Calculated properties

CdHg2SSe2(100) slab in Cmc2_1, no. 36, 6.4 Å slab | r²SCAN | electron affinity: 4.26 eV
Ca2Pd2In3, film, in (110) orientation,, thickness ≈ 8 Å, indices referred to the ordered cell, Li substituted for the outermost Ca | BEEF-vdW | work function: 4.17 eV
TiTa2Mo in Immm, no. 71 | r²SCAN | lattice constant a: 3.247 Å | lattice constant b: 4.623 Å | lattice constant c: 9.121 Å | density: 12.27 g/cm³ | mean distance to the nearest neighbour: 2.727 Å | shortest distance between two atoms: 2.694 Å
Sr4RuGaO8 in Cmmm, Na substituting for Sr (site 2 of 2), 12.5% Na | BEEF-vdW (remark: not the ground state) | net spin moment of the cell: 5 μB | largest spin moment on one atom: 1.637 μB
Zr3O2Se3Te in Cm, no. 8 | r²SCAN+D3(BJ) | mean distance from O to its 3 nearest neighbours: 2.136 Å
CsScCdCl6 in P312, no. 149 | r²SCAN+SOC (remark: doubtful) | mean electron effective mass: 1.91 m_e
PuCl3 in P6_3/m, no. 176 | optPBE-vdW | largest spin moment on one atom: 4.999 μB
Ag2InNiF8 in P2/m, neutral F vacancy (next to 1 In and 1 Ni), 24-atom cell | r²SCAN+rVV10 | mean outward shift of the defect site's first shell of neighbours: 0.052 Å | largest shift of a host atom: 0.742 Å
Ba8Rh3Ag in R-3m, no. 166, neutral barium vacancy (next to 3 Rh), supercell size: 24 atoms | HSE | density of states within about 0.4 eV of the Fermi level: 0.585 states/eV per atom
Nb2Cu3Al(10-10) slab in P6_3/mmc, no. 194, 12.8 Å slab | r²SCAN+D3(BJ) (remark: doubtful) | spin polarisation near the Fermi level: -35.27 %
HfTa4Nb5 in P4/mmm, (101) surface, 6.4 Å film | GGA-PBEsol | density of states within about 0.2 eV of the Fermi level: 1.251 states/eV per atom
WTe2 in P-6m2, no. 187, nanosheet, 1 ML | rVV10 | cleavage energy: 0.43 J/m2